Crystal	Case	Functional	Remark	Formation energy ΔEf with the Fermi level at the center of the bandgap [eV]
wolframite indium orthotantalate	O vacancy, 4g site at (0.24, 0.12, 0.6), under growth conditions most favorable to the defect	r2SCAN with HSE06 band edges	further charges may be stable	0.92